* Mg2AuAg (P4/mmm, no. 123), Cd_Mg center, 1 in every 16 substituted: BLYP (remark: doubtful: it includes the strain energy of another functional's geometry) substitutional energy 0.7 eV
* TiCo8 (I4/mmm, no. 139): DFT (PBEsol) (remark: without LO-TO splitting) highest Γ-point phonon frequency 273 cm^-1
* ThNF (R-3m), (10-10) surface, 4.6 Å film: hybrid DFT (HSE06) E_surf 1.5 J m-2
* ScNi5 (P6/mmm, no. 191): vdW-DF-cx magnetization M 0.2 μB/atom
* PtRh5Al6 (Cmmm): DFT (PBEsol) volume 13 Å³/atom
* Ti5Te8 (C2/m, no. 12), Ti_i^{0} center, 26-atom simulation cell, Te-rich chemical potentials: r²SCAN+SOC (remark: doubtful: it includes the strain energy of another functional's geometry) E_f 1.7 eV
* ScHfIr2 (P4/mmm, no. 123), Fe_Ir center, 1 in every 16 substituted: TM (remark: doubtful: it includes the strain energy of another functional's geometry) substitutional energy 1.3 eV
* CaMg14Hf (P-6m2, no. 187), V_Mg^{0} center (next to 2 Hf and 10 Mg), 32-atom host supercell, chemical potentials taken from the elemental phases: BEEF-vdW (remark: doubtful: it includes the strain energy of another functional's geometry) E_f 1.4 eV